Crystal  Functional  Remark  Reaction energy at infinite separation of the adsorbed species [eV]
SiH2OH* → SiHOH* + H* on Ru(10-11)  RPBE//rev-vdW-DF2  not checked against measurements  -0.30